DFT results

| Compound | System | Method | Remark | Result |
|---|---|---|---|---|
| Si(100)-(2×1), with one Cl on each dimer atom | etch step (*Si)2(*SiCl)SiCl → the surface without it + SiCl2(g) (SiCl2 leaving, with its neighbour's Cl; doped with As; As in place of a subsurface Si, two bonds from the site), 1.18 nm² cell | r2SCAN+rVV10 | the saddle covers only part of the step | Si-Cl distance at the transition state (a bond that the reaction forms) 2.31 Å; scissile Si–Cl bond length in the transition structure 2.76 Å; Si-Si distance at the transition state (a bond that the reaction breaks, shortest of 3) 2.36 Å; Si-Si distance at the transition state (a bond that the reaction breaks, longest of 3) 2.42 Å |
| NH2/OH/NH-terminated a-Si2N2O (1.7, 3.4 and 3.4 groups/nm², respectively) | etch step (*N)(*O)2SiF + HCl(g) → (*N)(*O)SiClF + *OH (HCl breaking the Si-O back bond), at the Si initially bonded to F (1.59 Å), O (1.62 Å), O (1.62 Å) and N (1.70 Å), breaking its 1.62 Å bond, 1.18 nm² cell | r2SCAN+rVV10 | one patch of a glass that a learned potential made; one site of one small amorphous model; the surface is metastable, as it has a lower form | Si-Cl distance at the transition state (a bond that the reaction forms) 2.80 Å; O-H distance at the transition state (a bond that the reaction forms) 1.05 Å; scissile Cl–H bond length in the transition structure 1.85 Å; scissile Si–O bond length in the transition structure 1.74 Å |